tetragonal Cu₂Se₂Tl (space group I4/mmm) was studied in GGA-PBEsol, where its average DOS within approximately ±0.4 eV of the Fermi level equals 0.455 states/eV per atom.

Within PET-MAD-S 1.6 (machine-learned potential), a neutral Mg vacancy defect (Vac_Mg) in rhombohedral GeMgN₂ (space group R3̄m) (28-atom supercell, referenced to the pure elements) is found to have an E_f of 4.94 eV.

Within PBE+D3, hexagonal ordered ZnS₀.₅Se₀.₅ (space group P6₃mc) is found to have a calculated band-gap energy of 1.38 eV.

Within PBEsol+D3(BJ), substitutional Cl on the Se site (Cl_Se) in orthorhombic SeZn (space group Imm2) (-0.75% (110) epitaxial strain, dopant fraction 1/16) (remark: doubtful: it includes the strain energy of another functional's geometry) is found to have an energy of substitution of 1.24 eV.

AlB2-type B₂Ta (space group P6/mmm) was studied in DFT-LDA, where its average DOS within approximately ±0.4 eV of the Fermi level equals 0.309 states/eV per atom.

Within DFT-LDA, the (100) surface of SnSi (space group Pmma) (4.3 Å film, hydrogen-capped) is found to have an E_surf with the bulk solid and H₂ molecules as reference states of 0.110 J m-2.

Within DFT-LDA, a (112̄0) slab of hexagonal Ag₂Ba₂CS (space group P6̄m2) (6.4 Å thick film) is found to have an E_vac − EF of 3.35 eV.

The (101) surface of TiMo5 (space group P4/mmm) (12.0 Å film) was studied in MACE-MPA-0 (machine-learned potential), where its surface energy γ equals 3.07 J m-2.

Within HSE, Cd substituting for Tl in Sr2TlAsI2 (space group P-6m2) (under +0.75% of biaxial strain in the (0001) plane (on the ordered crystal's own axes), 1 in 4) (remark: doubtful) is found to have a total spin magnetic moment of the cell of 0.000 μ_B and a largest single-site spin moment (m_max) of 0.000 μ_B.

Within r²SCAN, a (010) slab of orthorhombic HfPtSi₂ (space group Pmc2₁) (13.6 Å thick film) is found to have an average DOS within approximately ±0.2 eV of the Fermi level of 0.502 states/eV per atom.

Within HSE06@PBE, a (0001) slab of phenacite-type Ge₃N₄ (7.8 Å thick film) is found to have an electron affinity (EA) of 4.93 eV.

cubic BaCaO₆Sn₂ (space group Fm3̄m) was studied in GGA-PBEsol (remark: doubtful), where its reciprocal of the direction-averaged inverse hole effective mass equals 0.984 mₑ.

Within GGA-PBE, a neutral Na vacancy in rock-salt NaBr (space group Fm-3m) (32-atom cell, Na-rich) is found to have an E_f of 4.29 eV.

Substitutional Ge on the Si site (Ge_Si) in a sheet of SiSnTe (12.5% Ge doping) was studied in GGA-PBEsol, where its average DOS within approximately ±0.4 eV of the Fermi level equals 0.424 states/eV per atom.

Within HSE06+D3(BJ), substitutional Bi on the Ge site (Bi_Ge) (site 1 of 2) in orthorhombic Ge₂O₈SiSn (space group Cmm2) (1-in-4 replacement) is found to have a calculated maximum bandgap in the neighbourhood of the Fermi energy of 1.261 eV and a calculated highest occupied to lowest unoccupied eigenvalue gap of 0.000 eV.

orthorhombic Br₂CsK₂N₂O₁₆Rb (space group C222) was studied in vdW-DF, where its volume equals 17.3 Å3/atom.

Substitutional Al on the Sn site (Al_Sn) in stannite Cu₂S₄SnZn (1-in-4 replacement) was studied in r²SCAN, where its energy of substitution equals -1.89 eV.

hexagonal close-packed Rh was studied in revPBE (remark: doubtful), where its avg. Fermi velocity vF equals 3.532 10⁵ m/s.

trigonal Bi₂CaMg₂ (space group P3̄m1) was studied in GGA-PBEsol, where its calculated maximum bandgap in the neighbourhood of the Fermi energy equals 0.503 eV and its calculated highest occupied to lowest unoccupied eigenvalue gap equals 0.503 eV.

Within r²SCAN, tetragonal As₂Mg₄P₂Pb (space group P4/mmm) (remark: doubtful) is found to have an average DOS within approximately ±0.4 eV of the Fermi level of 0.458 states/eV per atom.

Within r²SCAN, a (100) slab of orthorhombic ordered AlSe₀.₅S₀.₅ (space group Pmn2₁) (3.7 Å thick film) is found to have an ionization energy of 5.84 eV.

Within PET-OMat-S (machine-learned potential), monoclinic CdPb₃Te₄ (space group C2/m) is found to have a volume of 33.7 Å3/atom.

triclinic Bi₄Ge₂PbSnTe₁₀ (space group P1) was studied in DFT-LDA (remark: doubtful: it includes the strain energy of another functional's geometry), where its ΔE_mix vs. P1 SnGeBi₂Te₅ and P1 PbGeBi₂Te₅ equals 0.313 meV/atom.

Within DFT-LDA, orthorhombic ordered NiGe₀.₅Si₀.₅ (space group Pmm2) is found to have a bulk modulus B0 of 184 GPa.

Within r²SCAN, a (010) slab of monoclinic NiPtRu₂ (space group Cm) (4.0 Å thick film) is found to have an average DOS within approximately ±0.2 eV of the Fermi level of 1.550 states/eV per atom.

tetragonal ordered Ge₂.₅Si₀.₅N₄ (space group I4̄) was studied in GGA-PBEsol, where its a equals 6.773 Å and its unit-cell edge length c equals 6.715 Å.

Within PBE+D3(BJ), substitutional P on the S site (P_S) (next to 3 Pt) in trigonal PtS₂Se₂Sn (space group P3m1) (1-in-8 replacement) (remark: doubtful: the moment doesn't fit the electron count, so bands are partly filled on this k-mesh) is found to have a total spin magnetic moment of the cell of 0.665 μ_B and a largest single-site spin moment (m_max) of 0.092 μ_B.

A (010) slab of brookite (O₂Ti) (9.2 Å thick film) was studied in HSE, where its ionization energy equals 8.95 eV. In experiments on O2Ti (anatase, I41/amd), the ionisation energy is 7.3 eV (valence band maximum relative to vacuum).

A 2D form of rhombohedral BiGeSbTe₄ (space group R3m) (1 monolayer) was studied in optB88-vdW, where its calculated minimum direct energy gap equals 1.045 eV. Experiment gives bulk BiGeSbTe4 (trigonal, R-3m) a band gap of 0.2 eV.

Within r²SCAN, a neutral Si vacancy (site 2 of 4) in SnSi2Ge3 (space group P3m1) (48-atom cell, from the pure elements) is found to have an E_f of 2.65 eV.

Within PBE+D3(BJ), a 2D form of monoclinic S₂Se₄Sn₃ (space group C2/m) (2-layer) is found to have an ionization energy of 6.02 eV.

Within GGA-PBE, a (010) slab of orthorhombic MoTaW (space group Fmm2) (6.9 Å thick film) is found to have an average nearest-neighbor distance of 2.737 Å, a film thickness measured between the outermost atomic centers of 4.684 Å and a min. internuclear distance of 2.709 Å.